DFT results

With RPBE//r2SCAN+rVV10, we obtain for the reaction ZrH2* + F* + H2(g) → ZrH3* + HF(g) at a top Zr atom (originally bonded to already come out onto the surface, 6.4 Å from its site, and has 6 F) on fluorinated m-ZrO2(-111), F areal density 18.0 × 10¹⁴ cm⁻² (for a reconstructed variant of the surface, lateral cell area 1.33 nm²) (remark: not checked against measurements; includes a rearrangement of the surface; the surface has many rebuilt forms, and lower ones may exist; the surface is metastable, as it has a lower form) a ΔE_rxn for the ligand-uptake step of 1.34 eV.

With ωB97M-V//r2SCAN+rVV10, we obtain for the reaction Hf(HCOO)* + Cl* + HCOOH(g) → Hf(HCOO)2* + HCl(g) at a top Hf atom (originally bonded to 4 O and 3 Cl) on chlorinated monoclinic HfO2(-111) surface at a Cl coverage of 9.2 nm⁻² (surface area of 1.31 nm² per cell) (remark: not checked against measurements; a state may be metastable; includes the strain of a crowded layer; may include a rearrangement of the surface) a ΔE_rxn for the ligand-uptake step of -1.01 eV.

With HSE06-D3(BJ)//r2SCAN+rVV10, we obtain for the reaction Al* + CH3OH(g) → Al(OCH3)* + H* (on O) at a top Al atom (originally bonded to 3 O) on bare α-Al2O3(0001) (1.37 nm² cell) (remark: not checked against measurements) a ΔE_rxn for the ligand-uptake step of -1.76 eV.

With r2SCAN+rVV10, we obtain for the reaction Zr(Me2amd)* + F* + H(Me2amd)(g) → Zr(Me2amd)2* + HF(g) (Me2amd = N,N'-dimethylacetamidinate) at the added Zr atom (originally bonded to 6 F) on (100) surface of β-ZrF4 with one ZrF4 unit added (surface area of 1.54 nm² per cell) (remark: not checked against measurements) a ΔE_rxn for the ligand-uptake step of 0.18 eV.

Calculations on the reaction Al(CH3)* + F* + Al(CH3)3(g) → Al(CH3)2* + AlF(CH3)2(g) at a top Al atom (originally bonded to 5 F) on a-AlF3 (surface area of 1.39 nm² per cell) with ωB97M-V//r2SCAN+rVV10 (remark: not checked against measurements; a state may be metastable; one site of one small amorphous model) yield a ΔE_rxn for the ligand-uptake step of 0.86 eV.

With HSE06-D3(BJ)//r2SCAN+rVV10, we obtain for the reaction Hf(C2H5)2* + F* + Zn(C2H5)2(g) → Hf(C2H5)3* + ZnF(C2H5)(g) at a top Hf atom (originally bonded to 6 F) on HfF4 (100) surface (surface area of 1.52 nm² per cell) (remark: not checked against measurements) a ΔE_rxn for the ligand-uptake step of 1.73 eV.

Calculations on the reaction HfBr* + F* + SiBr4(g) → HfBr2* + SiFBr3(g) at the added Hf atom (originally bonded to 6 F) on HfF4(100) with one added HfF4 unit (1.52 nm² cell) with ωB97M-V//r2SCAN+rVV10 (remark: not checked against measurements) yield a ΔE_rxn for the ligand-uptake step of -0.27 eV.

With ωB97M-V//r2SCAN+rVV10, we obtain for the reaction LaH2* + F* + SiH4(g) → LaH3* + SiH3F(g) at a top La atom (originally bonded to 9 F) on LaF3 (0001) surface (surface area of 1.33 nm² per cell) (remark: not checked against measurements) a ΔE_rxn for the ligand-uptake step of 1.24 eV.